Within DFT (r2SCAN), Ni8La2P in #38 is found to have a ⟨V_Bader⟩(La) of 19.2 Å^3, a ⟨V_Bader⟩(Ni) of 13.1 Å^3 and a ⟨V_Bader⟩(P) of 15.7 Å^3. Within r2SCAN+U, TiW(PO4)3 in R3c is found to have a ⟨V_Bader⟩(Ti) of 6.7 Å^3, a ⟨V_Bader⟩(W) of 9.6 Å^3, a ⟨V_Bader⟩(P) of 2.8 Å^3 and a ⟨V_Bader⟩(O) of 16.1 Å^3. Within r2SCAN+rVV10, PaGa2NaI8 in #10 is found to have a ⟨V_Bader⟩(Na) of 10.2 Å^3, a ⟨V_Bader⟩(Ga) of 23.6 Å^3, a ⟨V_Bader⟩(Pa) of 21.1 Å^3 and a ⟨V_Bader⟩(I) of 50.5 Å^3. Within DFT (r2SCAN), ZrScSi in #189 is found to have a ⟨V_Bader⟩(Sc) of 11.7 Å^3, a ⟨V_Bader⟩(Zr) of 19.2 Å^3 and a ⟨V_Bader⟩(Si) of 28.2 Å^3. Within DFT (r2SCAN), WMo5 in C2/m is found to have a ⟨V_Bader⟩(W) of 17.0 Å^3 and a ⟨V_Bader⟩(Mo) of 15.4 Å^3. Al2IrNiCo2Mn2 in #115 was studied in DFT (r2SCAN), where its ⟨V_Bader⟩(Mn) equals 10.3 Å^3, its ⟨V_Bader⟩(Co) equals 14.0 Å^3, its ⟨V_Bader⟩(Ni) equals 15.7 Å^3, its ⟨V_Bader⟩(Ir) equals 23.0 Å^3 and its ⟨V_Bader⟩(Al) equals 5.4 Å^3. Within r2SCAN+rVV10, Ag2Na3RbSb2 in #6 is found to have a ⟨V_Bader⟩(Rb) of 27.8 Å^3, a ⟨V_Bader⟩(Na) of 11.7 Å^3, a ⟨V_Bader⟩(Ag) of 30.8 Å^3 and a ⟨V_Bader⟩(Sb) of 53.1 Å^3. Within DFT (r2SCAN), CrW2V2 in #12 is found to have a ⟨V_Bader⟩(V) of 10.6 Å^3, a ⟨V_Bader⟩(W) of 18.1 Å^3 and a ⟨V_Bader⟩(Cr) of 12.1 Å^3. Within DFT (r2SCAN), Zn3PtCa2Ge4 in #115 is found to have a ⟨V_Bader⟩(Ca) of 14.2 Å^3, a ⟨V_Bader⟩(Pt) of 24.4 Å^3, a ⟨V_Bader⟩(Zn) of 16.3 Å^3 and a ⟨V_Bader⟩(Ge) of 21.9 Å^3. Zr3Zn2Al in Cmmm was studied in DFT (r2SCAN), where its ⟨V_Bader⟩(Zr) equals 17.2 Å^3, its ⟨V_Bader⟩(Zn) equals 19.6 Å^3 and its ⟨V_Bader⟩(Al) equals 21.4 Å^3. Within DFT (r2SCAN), ZrPd8Sn2 in C2/m is found to have a ⟨V_Bader⟩(Zr) of 12.7 Å^3, a ⟨V_Bader⟩(Pd) of 17.0 Å^3 and a ⟨V_Bader⟩(Sn) of 16.0 Å^3. Within DFT (r2SCAN), In2AuZr3 in #123 is found to have a ⟨V_Bader⟩(Zr) of 17.2 Å^3, a ⟨V_Bader⟩(Au) of 24.3 Å^3 and a ⟨V_Bader⟩(In) of 25.4 Å^3. Within DFT (r2SCAN), Sn12Pd4La in #204 is found to have a ⟨V_Bader⟩(La) of 25.9 Å^3, a ⟨V_Bader⟩(Pd) of 21.6 Å^3 and a ⟨V_Bader⟩(Sn) of 25.8 Å^3. Within r2SCAN+rVV10, UThRb2S6 in #14 is found to have a ⟨V_Bader⟩(Rb) of 28.1 Å^3, a ⟨V_Bader⟩(Th) of 20.8 Å^3, a ⟨V_Bader⟩(U) of 17.3 Å^3 and a ⟨V_Bader⟩(S) of 32.5 Å^3. Pt4Sr2LiSi3 in #115 was studied in DFT (r2SCAN), where its ⟨V_Bader⟩(Li) equals 3.2 Å^3, its ⟨V_Bader⟩(Sr) equals 17.0 Å^3, its ⟨V_Bader⟩(Pt) equals 26.1 Å^3 and its ⟨V_Bader⟩(Si) equals 13.9 Å^3. Within DFT (r2SCAN), Mn2P2S7 in #5 is found to have a ⟨V_Bader⟩(Mn) of 14.0 Å^3, a ⟨V_Bader⟩(P) of 10.3 Å^3 and a ⟨V_Bader⟩(S) of 28.8 Å^3.